Simulation summary

Q: What does r2SCAN+rVV10 give for O6Pd2PtRh3 in C2/m (remark: doubtful: it includes the strain energy of another functional's geometry)?
A: The energy of mixing from RhPdO2 and RhPtO2 in the R-3m structure is 1.249 meV/atom.